Calculated properties

Crystal & Space group & System & Functional & Remark & Result \\
\hline
first transition state encountered when aqueous F⁻ breaks the Ta-O bond of TaO(OH)2-OTaO(OH)2 (a cluster representing Ta2O5) & - & 1 further explicit water, etchant at 1 mol/L, a path on which the metal first binds the new group; at this point: Ta-F forms & B3LYP-D4/C-PCM & - & Ta–O(leaving group) distance 1.896 angstrom; absolute value of the imaginary frequency 84 cm^-1; forming Ta–F bond distance 3.119 angstrom; angle θ between the incipient bond and the bond to the leaving group (LG) 78 ° \\
low-density amorphous SiO2 & - & reaction Si-O + NH3 → Si-NH2 + H-O of one molecule with one Si-O bond, mean over 3 typical bonds & r2SCAN on r2SCAN+rVV10 geometries & barely checked against measurements; the glass is a bond-switching model; probably about 0.2 eV too low, to judge by coupled cluster on molecules; at some sites the starting state may be no true minimum; at some sites it includes the molecule's move from another atom, where it may react more easily & transition-state energy above the molecule's lowest state beside the bond 2.09 eV \\
monoclinic HfO2 & P2_1/c, no. 14 & interstitial H neighboring In replacing Hf, net spin 1 μB at charge +1 and 0 μB at charge 0 & DD-r2SCAN + one-dimensional multiphonon theory with HSE06 coupling & the host also self-traps holes; from an extrapolated curve; near or past the s-wave limit, so it only shows fast capture; such values missed their lab check badly, and real capture can be far faster & direct multiphonon-emission cross section for valence-band hole capture at room temperature, q = 0 2.8e-14 cm² \\
gaseous ZrCl(OMe)2 & - & name: chlorodimethoxozirconium & binary-encounter-Bethe (BEB) theory on G0W0 levels//ωB97X-D3(BJ) & not checked against measurements & peak total electron-impact ionisation cross-section 18.2 Å²; electron ionization (EI) cross-section peak energy 75 eV \\
initially bare rutile GeO2(110), after adsorbing 8.4 HF per nm² & - & removal of one surface atom as GeF4(g), 1.07 nm² cell & rev-vdW-DF2//r2SCAN+rVV10 & not checked against measurements; an upper bound; sensitive to the slab's thickness & energy of removal at the most favourable site found, using surface ligands where any are needed 2.59 eV \\
the reaction Al(CH3CH(CH2)CH3)3* → Al(CH3CH(CH2)CH3)2* + CH3CH(CH2)CH3* on Al-terminated RuAl(100) precovered with 1.9 tmm per nm² & - & 1.61 nm² cell, tmm: trimethylenemethane & harmonic transition-state theory on optB88-vdW//rev-vdW-DF2 & the same calculation in rev-vdW-DF2 missed its lab check on clean surfaces' barriers; may be too fast, as any rise to the separated fragments isn't counted & log10 k_fwd (s⁻¹) at 200 °C 2.9; log10 k_fwd (s⁻¹) at 300 °C 4.4; log10 k_fwd (s⁻¹) at 400 °C 5.5 \\
TaI5(ads) → TaI4(ads) + I(ads) on Si-terminated TaSi2(10-12), CH3-precovered at 6.5 nm⁻² & - & 1.53 nm² cell & harmonic transition-state theory on rev-vdW-DF2 & this method missed its lab check on clean surfaces' barriers; the surface itself rearranges; any barrier to entering the layer is left out; may be too fast, as any rise to the separated fragments isn't counted & decadic logarithm of the reactive sticking coefficient at 300 °C in the absence of blocking by the layer -0.3 \\
bare rutile SnO2(110) & - & ordered monolayer of the carboxylic acid C3H6O2 (R-COOH → RCOO* + H*, R = ethyl, H* on a surface anion) & r2SCAN+rVV10 on rev-vdW-DF2 geometries & not checked against measurements; sensitive to the slab's thickness; a small difference, which magnifies errors; at one density or more, not every molecule is bonded to the surface; at one density or more, protons moved, so the layer isn't quite the equation's product & grafting energy per additional molecule between grafting densities of 3.11 and 4.66 nm⁻² (negative = favourable) -1.0 eV \\
gaseous CrO2(OH)(OtBu) & - & name: (tert-butoxo)(hydroxo)dioxochromium & B2GP-PLYP-D3(BJ)//ωB97X-D3(BJ) & not checked against measurements; the double hybrid and the other functionals disagree; spin-contaminated & IE_v 13.75 eV; adiabatic electron affinity 1.22 eV; VDE of the anion 1.73 eV \\
aqueous cleavage of the Si-As bond of SiF3-AsH2 (a cluster model of arsenic-doped silicon) by water & - & 3 further explicit waters, in pure water, associative path & DLPNO-CCSD(T)/CBS//B3LYP-D4 plus ωB97M-V/SMD solvation & this method missed its lab check & largest free energy barrier at 25 °C measured from the reactants or any preceding minimum 68.1 kJ/mol; log10 of the per-bond transition state theory rate in s⁻¹ at 25 °C in pure H2O 0.9 \\
otherwise H-covered Ge(001)-2×1 & - & reaction Ga(CH3)2* + H* → GaCH3* + CH4(g) (elimination from an adsorbed fragment; the group's CH3 leaves with the other site's H) at the two atoms of one dimer (Ge-Ga(CH3)2 and Ge-H), 2.56 nm² cell & r2SCAN+rVV10 & not checked against measurements & activation barrier 1.68 eV; energy barrier of the reverse surface reaction, from adsorbed products 1.27 eV \\
tetragonal InAlP2 & P-4m2, no. 115 & Re replacing In & HSE & - & lowest stable charge state -1 e \\
non-crystalline Ga-Zn oxide of metal composition Ga:Zn = 1:1 & - & Ga atom (bonded to 4 O; 3.84 Å from the defect) at an O vacancy (charge +2; the missing O was bonded to 2 Ga and 1 Zn; nearest metals Zn at 2.5 Å, Ga at 2.9 Å, Ga at 2.9 Å, Zn at 2.9 Å and Ga at 3.1 Å) & r²SCAN & not checked against measurements; a learned potential made the glass; includes a lasting rearrangement of the glass; without the cell's charged background, about 0.2 eV higher per unit of positive charge; with the core hole its sign may differ & initial-state gallium 1s core-electron binding energy minus its mean value in the film without defects -0.30 eV; Ga 1s binding energy shift in the initial-state approximation, relative to the same atom without the defect -0.08 eV \\
Si(111), with one F on each top Si atom & - & etch step Cl2(g) → Cl (on a further Si) + Cl (on a further Si), with the surface's Si-Si and Si-Si parted, and Si-F formed (the first reaction of Cl2 near the Si-Si back bond of (*Si)SiF3; once the site has reacted with 2 F2), 1.15 nm² cell & HSE06-D3(BJ)//r2SCAN+rVV10 & not checked against measurements; a ligand bridges two atoms, which the equation doesn't show; an adsorbed atom starts beneath the surface & energy of the product state with respect to the non-interacting reactants -0.33 eV \\
theta-Al2O3 & - & Zn interstitial migration, path: the lowest for long-range travel along one line, charge +2 & HSE & not checked against measurements & E_m 1.00 eV; migration volume ΔV_m = ∂E_m/∂P -1.1 Å3; dE_m/dε for in-plane biaxial strain, (001) plane (ε > 0 in tension) -174 meV/%; slope of the hopping barrier versus tensile strain for uniaxial loading along [100] -28 meV/% \\
4H-SiC & - & interstitial F neighboring Si on the C site, on the hexagonal site of C, net spin 1 μB at charge 0 and 0 μB at charge -1 & HSE & one charge is never the lowest (negative U) & trap level E_t − E_v (0/−) 1.20 eV; trap depth E_c − E_t (0/−) 1.94 eV \\
bare (100)-oriented copper surface & - & ordered monolayer of the carboxylic acid C12H22O2 (R-COOH → RCOO* + ½ H2, R = undec-10-enyl), 4.51 molecules per nm², 2 per cell & optB88-vdW on rev-vdW-DF2 geometries & not checked against measurements & ΔE_rxn per molecule (vs uncoated surface + gas, negative if favourable) -2.20 eV \\
GaAl3P4 & P-43m & interstitial B, an ordered alloy, with the pure elements as reservoirs & rev-vdW-DF2 with HSE06 band edges & a lower state may be missing; not checked against measurements & defect formation energy E^f for a mid-gap Fermi level 3.62 eV; defect charge state q (E_F at midgap) 1 e \\
hexagonal La2O3 & P-3m1 & C on O's site, net spin 0 μB at charge +6 and 1 μB at charge +5, in a metastable form at charge +5 & HSE06 + one-dimensional multiphonon theory & it has rearranged away from the named sites; one charge is never the lowest (negative U); an unsure charge correction; one vibration describes it poorly; from an extrapolated curve; other routes probably dominate; such values missed their lab check badly, and real capture can be far faster & electron trapping cross-section at room temperature, direct multiphonon mechanism, trap charge +6 before capture 2.5e-15 cm²; electron trapping cross-section at 150 K, direct multiphonon mechanism, trap charge +6 before capture 2e-15 cm²; electron trapping cross-section at 450 K, direct multiphonon mechanism, trap charge +6 before capture 3.6e-15 cm²; nonradiative electron capture coefficient at room temperature, direct multiphonon emission, for a center initially in charge state +6 2.9e-08 cm³/s; activation energy of the electron capture cross-section near 300 K, charge state +6 0.02 eV \\
non-crystalline Ga-Zn oxide of metal composition Ga:Zn = 2:1 & - & O atom (bonded to 2 Ga; 3.47 Å from the defect) at interstitial H (charge -1; as a hydroxyl; nearest metals Zn at 2.3 Å, Ga at 2.5 Å, Ga at 3.1 Å, Zn at 3.4 Å and Ga at 3.4 Å) & r²SCAN & not checked against measurements; a learned potential made the glass; metals trap two of the electrons; without the cell's charged background, about 0.2 eV higher per unit of positive charge; with the core hole its sign may differ & initial-state oxygen 1s core-electron binding energy minus its mean value in the film without defects -0.47 eV; O 1s binding energy shift in the initial-state approximation, relative to the same atom without the defect -0.16 eV \\
rhombohedral LaAlO3 & R-3c & Zn on Al's site, in its lowest form at each charge & HSE & not checked against measurements & trap level E_t − E_v (0/−) 0.46 eV \\
amorphous In-Zn oxide (In:Zn = 5:1) & - & In atom (bonded to 6 O at 2.12 to 2.30 Å), defect-free, quenched sample 6 & r²SCAN & such values missed their lab check, which had only other elements; a learned potential made the glass & QCC C_Q for In-115 122 MHz; EFG asymmetry parameter η 0.82 \\
individual tantalum adatom on the surface of monolayer 1T-HfS2 & - & - & GGA-PBEsol & the same calculation in r2SCAN+rVV10 missed its lab check on metal adatoms & energy change on adsorbing an isolated atom on the surface (negative if bound) -6.349 eV \\
trigonal YOF & - & Pt replacing Y & HSE & a further charge may be stable & lowest stable charge state -3 e \\
near-interface H interstitial at Al2SiO5 on GaN(0001) & - & 3.3 Å into the amorphous Al2SiO5 from interface 2, the N face, (000-1), of GaN against Al2SiO5, bonded to 1 O at charge +1, bonded to 2 Al at charge -1 & HSE & one site in one model; one charge is only metastable; this method missed its lab check & (+1/0) charge transition level above the VBM of GaN 5.10 eV; (+1/0) charge transition level below the CBM of GaN -1.89 eV; +1/0 CTL referenced to the VBM of amorphous Al2SiO5 6.00 eV; trap level (+1/0) below E_C of a-Al2SiO5 -0.29 eV \\
SiHCl3(ads) → SiHCl2(ads) + Cl(ads) on tetragonal WSi2(112) (Si termination, Si precoverage 14.5 nm⁻²) & - & 1.24 nm² cell & harmonic transition-state theory on rev-vdW-DF2 & this method missed its lab check on clean surfaces' barriers; the surface itself rearranges; an adsorbed state may be short-lived; the search may have missed a lower arrangement of the layer; the saddle is mainly another motion than the bond's breaking & log10 of the reverse reaction rate per site in s⁻¹ at unit coverages and 300 °C -3.1 \\
rock-salt MgO & - & F replacing O neighboring F replacing O, charge +1, spin 1/2, about D2h symmetry, nucleus: O with 6 Mg at 2.02 to 2.14 Å, 2.02 Å from the atom with the most spin, mean of 4 alike & HSE & this charge is never the stable one; the sign means little, as η is near 1 & e²qQ/h for ¹⁷O -0.26 MHz; EFG asymmetry parameter η 0.94 \\
AbbA AcB-stacked antiparallel heterobilayer of MgBr2 on GaSe & - & sites lettered from the bottom, anions in capitals, strained to a common lattice & optB86b-vdW & not checked against measurements; sensitive to the choice of valence shells & relative energy ΔE referenced to AbbA BaC stacking 58.11 meV per unit cell; interlayer distance between facing atomic planes 3.851 angstrom \\
rhombohedral Bi2Te3 & R-3m & W on Bi's site & r2SCAN+rVV10 with HSE06 band edges & spin-orbit coupling matters here, and is left out; less sure for a partly filled d or f shell; a charge may not be stable; this method missed its lab check & trap level E_t − E_v (3+/2+) 0.11 eV; trap depth E_c − E_t (3+/2+) 0.74 eV; trap level E_t − E_v (2+/+) 0.13 eV; trap depth E_c − E_t (2+/+) 0.72 eV; trap level E_t − E_v (+/0) 0.27 eV; trap depth E_c − E_t (+/0) 0.57 eV \\
added argon atom in amorphous Ta2N & - & in one cell, at the most stable site, with nearby atoms Ta 2.65, Ta 2.84, N 2.88, N 2.89, Ta 2.93, N 3.02, Ta 3.10, Ta 3.13, Ta 3.23 Å away & r²SCAN & a most stable site has a host atom moved to another place, and a lower one may have been missed; a learned potential made the glass & partial charge on argon from Bader analysis -0.16 e; approximate partial atomic volume of argon 24.4 Å3; max. displacement u_max of the host atoms (reached by N) 3.07 angstrom \\
the aqueous reaction H2O + Ge(OH)(GeH3)2(OGeH3) → GeH3(OH) + Ge(OH)2(GeH3)2 & - & undissociated molecules at 1 mol/L in pure water, no explicit solvent & ωB97M-V/C-PCM//B3LYP-D4 & checked against only a few measurements & change in Gibbs energy on reaction at 25 °C -2.3 kJ/mol \\
clean anatase TiO2(101) & - & surface Ti atom (bonded to H and 5 O; 0.7 Å below the adsorbate-free surface's top heavy atom) beside the adsorbed product of the step SiH3* → SiH2* + H* (earlier: SiH3(NiPr2) dissociates at its bond to NiPr2), coverage 0.86 per nm² & r2SCAN ΔSCF on r2SCAN+rVV10 geometries & its lab check passed, but had no case like this; the product may have lower forms; less sure, as electrons probably drifted into a level that the hole pulls down; less sure for a transition metal in a compound & Ti 2p3/2 chemical shift referenced to the substrate's own Ti 2p3/2 line -0.73 eV; Ti 2p3/2 final-state shift vs. the substrate line 0.00 eV \\